Computed values

1. rutile TiO2 with 1 Be for Ti and 1 O vacancy in 16 formula units, lowest arrangement found, stress-free, space group P1, the ideal rutile cell's axes a ≤ b, single domain at 0 K and fixed strain: GGA-PBEsol (remark: the same calculation in r2SCAN+rVV10 missed its lab check; the rutile cell is partly reconstructed; the rutile cell can't hold a distortion that may lower it; the cell is polar, so this may be a frozen ferroelectric's response; undoped rutile TiO2 comes out much too soft) lowest principal static dielectric constant 77.3, second-largest eigenvalue of the total (electronic + ionic) dielectric tensor 127, largest eigenvalue of the static dielectric tensor 260
2. Al-doped rutile TiO₂ with 1 Al replacing Ti and 1 interstitial H per 8 formula units, single-domain (001) film at 0 K, biaxial strain of -2%, lowest-energy atomic arrangement found, space group P1, ideal rutile basis with a ≤ b, constant-strain values: LDA (remark: the same calculation in r2SCAN+rVV10 missed its lab check; undoped rutile TiO2 comes out much too soft) lowest principal static dielectric constant 61.0, second-largest eigenvalue of the total (electronic + ionic) dielectric tensor 101, largest eigenvalue of the static dielectric tensor 109
3. Ruddlesden-Popper-type Sr₂TiO₄ with 2 La and 2 Sc substituting for Sr and Ti, respectively, per 4 formula units, lowest arrangement found, stress-free, space group Pc, the ideal Ruddlesden-Popper cell's axes a ≤ b, single domain at 0 K and fixed strain: GGA-PBEsol (remark: the same calculation in r2SCAN+rVV10 missed its lab check) lowest principal static dielectric constant 20.1, second-largest eigenvalue of the total (electronic + ionic) dielectric tensor 27.8, largest eigenvalue of the static dielectric tensor 32.3
4. anatase TiO2 with 3 Si for Ti in 8 formula units, one quasi-random cell, stress-free, space group P2, the ideal anatase cell's axes a ≤ b, single domain at 0 K and fixed strain: r²SCAN+rVV10 with PBEsol's Born charges and ε∞ (remark: this method missed its lab check) lowest principal static dielectric constant 20.2, second-largest eigenvalue of the total (electronic + ionic) dielectric tensor 23.7, largest eigenvalue of the static dielectric tensor 30.5